| compound | symmetry | functional | calculated direct gap Eg,dir [eV] |
|---|---|---|---|
| SBr | Aea2 | HSE06+D3 | 3.536 |
| SnSiS2Se2 | C2, no. 5 | vdW-DF-cx | 1.867 |